Task: estimate the r2SCAN meta-GGA result for the (111) surface of Sc3Cu3Sb4 (space group I-43d).
Answer: surface energy γ 1.03 J m⁻²

Q: What does r2SCAN meta-GGA give for a (1 1 4)-oriented surface of beryllium lead tin phosphide (Be2PbSnP4) (space group I-4, tetragonal)?
A: The surface energy γ is 0.77 J m⁻².

Q: What does HSE06 hybrid DFT give for cadmium zinc selenide (Cd4ZnSe5) (space group I-4m2, tetragonal)?
A: The computed E_gap is 1.62 eV.

Task: estimate the r2SCAN meta-GGA result for NaInW2O8 (space group P2/c).
Answer: elongation of the equilibrium morphology 1.38, flatness of the Wulff construction 1.21, proportion of the equilibrium particle surface occupied by the dominant facet type 22 %, weighted surface energy γ̄ (Wulff shape) 0.63 J m⁻², 5 nm particle formation energy -2.200 eV/atom and ECS sphericity 0.90

Task: estimate the r2SCAN meta-GGA result for a (2 1 1)-oriented surface of scandium nitride (Sc2N) (space group Fd-3m, cubic).
Answer: surface energy γ 1.82 J m⁻²

Q: What does a fit to the RPA's screening (on r²SCAN's bands) give for Zn2GeS4 (space group I-42m)?
A: The screening parameter is 1.27 Å⁻¹.

Task: estimate the r2SCAN meta-GGA result for strontium tin oxide (SrSn2O3) (space group Pcca, orthorhombic).
Answer: clamped-ion permittivity ε∞ computed with the r2SCAN functional 3.92

Task: estimate the r2SCAN meta-GGA result for V36Rh17IrC18 (space group P-6m2).
Answer: enthalpy of formation -0.55 eV/atom